{"formula": "Ag2HgSnSe2Te2", "sg": "Fmm2", "xc": "LAK", "density of states within about 0.4 eV of the Fermi level [states/eV per atom]": 0.106}
{"formula": "rocksalt niobium monocarbide", "xc": "mBEEF", "density of states within about 0.4 eV of the Fermi level [states/eV per atom]": 0.347}
{"formula": "sodium ozonide", "sg": "Imm2, orthorhombic", "xc": "DFT (r2SCAN)", "density of states within about 0.4 eV of the Fermi level [states/eV per atom]": 0.378, "highest zone-centre vibration of the computed cell [cm⁻¹]": 1095}
{"formula": "V2TiMoS8", "sg": "Pmm2", "xc": "optB86b-vdW", "density of states within about 0.4 eV of the Fermi level [states/eV per atom]": 0.526, "spin polarisation near the Fermi level [%]": 15.17, "largest spin moment on one atom [μB]": 0.766}